{"compound": "Ca2CuO2Cl2", "space_group": "I4/mmm", "method": "HSE06 hybrid DFT", "DOS near EF (about ±0.2 eV) [states/eV per atom]": 0.090}
{"compound": "BaPdP", "space_group": "P-6m2", "system": "(11-20) surface, 8.3 Å film", "method": "optPBE-vdW", "DOS near EF (about ±0.2 eV) [states/eV per atom]": 0.694}
{"compound": "monoclinic NbW3S7Se", "space_group": "No. 8", "system": "2D sheet, 1 layer", "method": "r²SCAN+D3(BJ)", "DOS near EF (about ±0.2 eV) [states/eV per atom]": 0.265}
{"compound": "tetragonal PtAu4", "space_group": "No. 87", "method": "r²SCAN+SOC", "DOS near EF (about ±0.2 eV) [states/eV per atom]": 0.340}
{"compound": "tetragonal HfNiSi2", "space_group": "No. 129", "method": "TM", "DOS near EF (about ±0.2 eV) [states/eV per atom]": 0.597}
{"compound": "MgPd3Cu2", "space_group": "P-3m1", "system": "(10-10) surface, 11.1 Å film", "method": "r2SCAN meta-GGA", "DOS near EF (about ±0.2 eV) [states/eV per atom]": 0.255}
{"compound": "Ti2Mo6Al", "space_group": "C2/m", "system": "(001) surface, 9.6 Å film", "method": "r2SCAN meta-GGA", "DOS near EF (about ±0.2 eV) [states/eV per atom]": 0.780}
{"compound": "cubic K3WS4(001) slab", "space_group": "No. 217", "system": "11.4 Å film", "method": "HSE06 hybrid DFT", "remark": "doubtful", "DOS near EF (about ±0.2 eV) [states/eV per atom]": 0.559}
{"compound": "CaZr5N6", "system": "(010)-oriented film, about 15 Å thick ({110} on the underlying cubic axes), with C for the outermost N", "method": "r2SCAN meta-GGA", "DOS near EF (about ±0.2 eV) [states/eV per atom]": 0.349}
{"compound": "HfPt2Cu", "system": "(100) film, about 8 Å thick ({110} on the underlying tetragonal axes), with Li for the outermost Cu", "method": "MS-B86bl", "DOS near EF (about ±0.2 eV) [states/eV per atom]": 0.736}
{"compound": "tetragonal LaIr2In2", "space_group": "No. 139", "method": "r2SCAN meta-GGA", "DOS near EF (about ±0.2 eV) [states/eV per atom]": 0.708}
{"compound": "tetragonal Pt4AgZn5(101) slab", "space_group": "No. 123", "system": "8.4 Å film", "method": "MS-PBEl", "DOS near EF (about ±0.2 eV) [states/eV per atom]": 0.327}
{"compound": "tetragonal WCr(001) slab", "space_group": "No. 129", "system": "12.0 Å film", "method": "HSE06 hybrid DFT", "DOS near EF (about ±0.2 eV) [states/eV per atom]": 0.665}
{"compound": "orthorhombic ordered Mg0.6Zn0.4", "space_group": "No. 71", "method": "DFT (PBEsol)", "DOS near EF (about ±0.2 eV) [states/eV per atom]": 0.315, "arithmetic mean of the Voigt and Reuss shear moduli [GPa]": 27.28, "Hill-averaged Young's modulus [GPa]": 69.49, "Poisson's ratio (Voigt–Reuss–Hill average)": 0.274, "polycrystalline longitudinal elastic wave velocity vl [km/s]": 4.950, "polycrystalline transverse sound velocity [km/s]": 2.764}
{"compound": "MnAlTe4", "space_group": "P2/m", "system": "sheet, 1 layer", "method": "optB88-vdW", "remark": "doubtful", "DOS near EF (about ±0.2 eV) [states/eV per atom]": 0.394}
{"compound": "tetragonal Ti4NO(100) slab", "space_group": "No. 109", "system": "10.4 Å film", "method": "r2SCAN meta-GGA", "DOS near EF (about ±0.2 eV) [states/eV per atom]": 0.729}
{"compound": "tetragonal Co6Pd", "space_group": "No. 139", "method": "vdW-DF", "DOS near EF (about ±0.2 eV) [states/eV per atom]": 1.149, "spin polarisation of the electronic states near the Fermi level [%]": -75.04, "highest spin moment of any atom [μB]": 1.716}
{"compound": "trigonal Ti3TaSn2(10-10) slab", "space_group": "No. 164", "system": "12.1 Å film", "method": "EV93", "DOS near EF (about ±0.2 eV) [states/eV per atom]": 0.939}
{"compound": "orthorhombic HfSbTe(100) slab", "space_group": "No. 71", "system": "7.7 Å film", "method": "r²SCAN+rVV10", "DOS near EF (about ±0.2 eV) [states/eV per atom]": 0.441}
{"compound": "trigonal SrLaZn2Si2", "space_group": "No. 164", "method": "HSE06 hybrid DFT", "DOS near EF (about ±0.2 eV) [states/eV per atom]": 0.328}
{"compound": "orthorhombic ZrAsS(100) slab", "space_group": "No. 71", "system": "5.4 Å film", "method": "HSE06 hybrid DFT", "remark": "doubtful", "DOS near EF (about ±0.2 eV) [states/eV per atom]": 0.278}
{"compound": "orthorhombic Sc5ZrRh6(010) slab", "space_group": "No. 65", "system": "13.5 Å film", "method": "DFT (PBEsol)", "DOS near EF (about ±0.2 eV) [states/eV per atom]": 0.643}
{"compound": "La6CN2", "space_group": "P-1", "system": "(110) surface, 12.4 Å film", "method": "DFT (PBEsol)", "remark": "doubtful: the cells may differ in a second way, such as a distortion that only some of them made, so their differences needn't come from the stated change", "DOS near EF (about ±0.2 eV) [states/eV per atom]": 1.111}
{"compound": "tetragonal LaPdBi2(101) slab", "space_group": "No. 129", "system": "8.4 Å film", "method": "HSE06 hybrid DFT", "DOS near EF (about ±0.2 eV) [states/eV per atom]": 0.472}
{"compound": "YRh2B2C", "space_group": "I4/mmm", "system": "(100) surface, 9.4 Å film", "method": "DFT-LDA", "DOS near EF (about ±0.2 eV) [states/eV per atom]": 0.317}
{"compound": "monoclinic MnPt2Cu6", "space_group": "No. 12", "method": "HSEsol", "remark": "not the ground state", "DOS near EF (about ±0.2 eV) [states/eV per atom]": 0.250, "spin polarisation of the electronic states near the Fermi level [%]": -5.12, "highest spin moment of any atom [μB]": 4.248}
{"compound": "tetragonal Sc3TiIr4", "space_group": "No. 123", "method": "HSE06 hybrid DFT", "DOS near EF (about ±0.2 eV) [states/eV per atom]": 0.289}
{"compound": "tetragonal Si2C (disilicon carbide)", "space_group": "No. 119", "method": "r²SCAN+rVV10", "DOS near EF (about ±0.2 eV) [states/eV per atom]": 0.130}
{"compound": "tetragonal Ta5Mo4Co(110) slab", "space_group": "No. 123", "system": "6.8 Å film", "method": "r2SCAN meta-GGA", "DOS near EF (about ±0.2 eV) [states/eV per atom]": 0.896, "spin polarisation of the electronic states near the Fermi level [%]": -8.14, "highest spin moment of any atom [μB]": 1.661}
{"compound": "IrAl3", "space_group": "Cmcm", "system": "(010) surface, 9.5 Å film", "method": "DFT (PBEsol)", "DOS near EF (about ±0.2 eV) [states/eV per atom]": 0.476}
{"compound": "rhombohedral Ti2Pt3Cu3(10-10) slab", "space_group": "No. 155", "system": "4.0 Å film", "method": "HSE12s", "DOS near EF (about ±0.2 eV) [states/eV per atom]": 0.574}
{"compound": "Zr2GaC", "space_group": "R3m", "system": "(11-20) surface, 6.6 Å film", "method": "DFT (PBEsol)", "DOS near EF (about ±0.2 eV) [states/eV per atom]": 0.763}